Simulation summary

Hf2TiSe6 (space group C2/m), neutral Se interstitial, 27-atom cell / r2SCAN+D3(BJ) / electronic density of states near the Fermi level (within about 0.4 eV) 0.072 states/eV per atom
Ag1 Pb1 (space group Pm-3m, No. 221), neutral Ag monovacancy, calculated in a cell of 32 atoms / GGA-PBE / electronic density of states near the Fermi level (within about 0.4 eV) 0.400 states/eV per atom
Ba2 Bi2 Hg1 (space group Ibam, No. 72) / GGA-PBEsol / electronic density of states near the Fermi level (within about 0.4 eV) 0.261 states/eV per atom
As3 Hg4 Rb1 (space group P4/mmm, No. 123) / PBEsol+D3(BJ) / electronic density of states near the Fermi level (within about 0.4 eV) 0.379 states/eV per atom